Calculated properties

## titanium selenide Ti<sub>3</sub>Se<sub>4</sub> (space group C2/m), (110) surface plane, 6.7 Å thick layer
HISS results
remark: doubtful: it includes the strain energy of another functional's geometry
surface energy per unit area: 0.71 J m-2

## Fe<sub>2</sub>Mo intermetallic (space group P6<sub>3</sub>/mmc), (10-10) surface plane, 8.0 Å thick layer
DFT (PBEsol) results
surface energy per unit area: 3.39 J m-2

## TiWCoPt intermetallic (space group Pmmm)
HSEsol results
DOS within ~0.4 eV of E<sub>F</sub>: 0.617 states/eV per atom

## ReMoNb₂Se₈ (space group Pmm2), neutral Re on the Se site (site 2 of 4), supercell size: 24 atoms
r²SCAN+SOC results
DOS within ~0.4 eV of E<sub>F</sub>: 0.347 states/eV per atom

## Na2CdSnCl6 (space group R3), S substituting for Cl (site 1 of 2), 1 in 24
r2SCAN meta-GGA results
total spin magnetic moment of the cell: 1 μ_B
largest local magnetic moment (spin contribution): 0.231 μ_B

## Ta7Mo, (100) film, about 9 Å thick ({110} on the underlying cubic axes), with W for the outermost Mo
HSE06 hybrid DFT results
DOS within ~0.2 eV of E<sub>F</sub>: 0.844 states/eV per atom

## Pt<sub>2</sub>AgSn<sub>4</sub> intermetallic (space group R-3m), neutral Pt<sub>Sn</sub> center (6-fold site), 28-atom simulation cell
DFT (PBEsol) results
DOS within ~0.4 eV of E<sub>F</sub>: 0.382 states/eV per atom

## Ag<sub>5</sub>Cu<sub>2</sub> intermetallic (space group C2/m), neutral Ag<sub>Cu</sub> center, 35-atom supercell, Cu-rich conditions
HSE06 hybrid DFT results
remark: doubtful: it includes the strain energy of another functional's geometry
energy of formation: 0.10 eV